formula & symmetry & system & theory & remark & result \\
\hline
W$_3$MoS$_2$Te$_6$ & Pm & +2% biaxial (001) strain at constant perpendicular cell length & PBE+D3(BJ) & - & N(E) within ~0.4 eV of E$_F$ 0.325 states/eV per atom; energy difference ΔE with respect to the unstrained lattice 10.85 meV/atom; half-trace of the in-plane stress tensor (compression negative) 3.711 GPa \\
Ta$_3$Nb$_3$C$_2$N$_4$ & Pm & - & PBE & - & N(E) within ~0.4 eV of E$_F$ 0.246 states/eV per atom \\
Hf$_3$Co$_4$Ni$_2$Si$_6$ & F222 & -0.5% biaxial strain parallel to (001) & PBE & - & N(E) within ~0.4 eV of E$_F$ 0.626 states/eV per atom \\
NbSSe & P-6m2 & P-6m2 order with 35% unlike pairs & PBE+D3(BJ) & doubtful & N(E) within ~0.4 eV of E$_F$ 0.694 states/eV per atom \\
ZrNbRu$_2$Si$_2$ & Pm & -1% [100] uniaxial strain & PBE & - & N(E) within ~0.4 eV of E$_F$ 0.622 states/eV per atom; energy difference ΔE with respect to the unstrained lattice 1.030 meV/atom; tension-positive uniaxial stress -2.131 GPa \\
LiScN2Br2 & P21/c & on the lattice of LiScN2Cl2 & PBE & - & N(E) within ~0.4 eV of E$_F$ 0.361 states/eV per atom \\
Ba$_2$CaTa$_3$O$_9$ & P4/mmm & - & PBEsol & doubtful & N(E) within ~0.4 eV of E$_F$ 0.224 states/eV per atom \\
hexagonal Mg$_2$Ni & P6$_2$22 & -2.4% biaxial strain parallel to (10-10) & revPBE & - & N(E) within ~0.4 eV of E$_F$ 0.475 states/eV per atom \\
TaMo3S8 & Pmm2 & -2.4% uniaxial strain along [001] & r2SCAN+D3(BJ) & - & N(E) within ~0.4 eV of E$_F$ 0.216 states/eV per atom; energy difference ΔE with respect to the unstrained lattice 7.373 meV/atom; tension-positive uniaxial stress -5.311 GPa \\
Zr$_4$Ti$_3$N$_7$ & C2/m & +1% biaxial strain parallel to (001) & PBEsol & - & N(E) within ~0.4 eV of E$_F$ 0.377 states/eV per atom; energy difference ΔE with respect to the unstrained lattice 3.363 meV/atom; half-trace of the in-plane stress tensor (compression negative) 5.005 GPa \\
NbSnSi4Ge6 & C222 & - & r2SCAN & doubtful & N(E) within ~0.4 eV of E$_F$ 0.280 states/eV per atom \\
W$_2$MoReTe$_8$ & Pm & -1.6% biaxial strain parallel to (001) & PBE & - & N(E) within ~0.4 eV of E$_F$ 0.337 states/eV per atom \\
monoclinic Hf1 Si8 Ta1 Ti1 V1 & #8 & +2% uniaxial strain along [010] & PBE & - & N(E) within ~0.4 eV of E$_F$ 0.467 states/eV per atom \\
Sr$_3$Zr$_2$NbO$_9$ & P-3m1 & +1.5% [11-20] uniaxial strain & PBE & doubtful & N(E) within ~0.4 eV of E$_F$ 0.200 states/eV per atom \\
MnIr3 & Cmcm & - & PBEsol & - & N(E) within ~0.4 eV of E$_F$ 0.958 states/eV per atom; maximum spin magnetic moment on a single atom 2.025 μ_B \\
rocksalt indium(III) nitride & - & - & PBEsol & - & N(E) within ~0.4 eV of E$_F$ 0.045 states/eV per atom \\
CrTaC$_2$ & R-3m & ↑↓↑↓ spin stacking of (0001) planes & PBEsol & - & N(E) within ~0.4 eV of E$_F$ 0.563 states/eV per atom; maximum spin magnetic moment on a single atom 1.520 μ_B; energy difference ΔE relative to the ferromagnetically initialised solution -2.17 meV per Cr atom \\
InGaSbBi & R3m & - & PBEsol & - & N(E) within ~0.4 eV of E$_F$ 0.123 states/eV per atom \\
Ti3CoSi8 & Pm-3m & - & r2SCAN & - & N(E) within ~0.4 eV of E$_F$ 0.604 states/eV per atom \\
Sc$_2$CuGa$_8$ & P4/mmm & - & PBE & - & N(E) within ~0.4 eV of E$_F$ 0.390 states/eV per atom \\
Hf$_2$TaC$_3$ & C2/m & 44% unlike-species pairs, C2/m ordering & optB88-vdW & - & N(E) within ~0.4 eV of E$_F$ 0.228 states/eV per atom \\
Nb2TiWO8 & Cm & - & LDA & - & N(E) within ~0.4 eV of E$_F$ 0.355 states/eV per atom \\
GeGa4Te7 & P-3m1 & -3% uniaxial strain along [1-100] & rev-vdW-DF2 & - & N(E) within ~0.4 eV of E$_F$ 0.454 states/eV per atom; tension-positive uniaxial stress -0.885 GPa \\
TiGaAl & I4$_1$md & +3% [001] uniaxial strain & PBEsol & - & N(E) within ~0.4 eV of E$_F$ 0.455 states/eV per atom; energy difference ΔE with respect to the unstrained lattice 7.716 meV/atom; tension-positive uniaxial stress 5.566 GPa \\
Mn2Ni3Zn & P4/mmm & - & PBEsol & doubtful & N(E) within ~0.4 eV of E$_F$ 0.697 states/eV per atom; electron spin polarization in an energy window around E$_F$ -25.24 % \\
GaB$_5$P$_3$As$_3$ & P3m1 & +1.5% [0001] uniaxial strain & PBEsol & - & N(E) within ~0.4 eV of E$_F$ 0.194 states/eV per atom \\
TiReS2Se2 & Pm & +1% biaxial strain in the (001) plane & PBE+D3(BJ) & - & N(E) within ~0.4 eV of E$_F$ 0.494 states/eV per atom; energy difference ΔE with respect to the unstrained lattice 1.519 meV/atom; half-trace of the in-plane stress tensor (compression negative) 1.482 GPa \\
CdSn$_2$O$_3$ & P4/nmm & lattice fixed to that of MgSn$_2$O$_3$ & rev-vdW-DF2 & - & N(E) within ~0.4 eV of E$_F$ 0.203 states/eV per atom \\
HfGe & Cmcm & - & PW91 & - & N(E) within ~0.4 eV of E$_F$ 0.347 states/eV per atom \\
NbWMo$_2$S$_8$ & P3m1 & +1.5% strain along [1-100], no Poisson relaxation & PBE+D3(BJ) & doubtful & N(E) within ~0.4 eV of E$_F$ 0.187 states/eV per atom \\
Nb$_4$Zn$_3$Al$_6$Si$_3$ & Pmm2 & - & LDA & - & N(E) within ~0.4 eV of E$_F$ 0.277 states/eV per atom \\
Ti$_2$SiGe$_3$ & C222 & -1% biaxial strain parallel to (001) & PBE & doubtful: the average over energy may be far from the value at the Fermi level itself, and can even change the other way & N(E) within ~0.4 eV of E$_F$ 0.354 states/eV per atom \\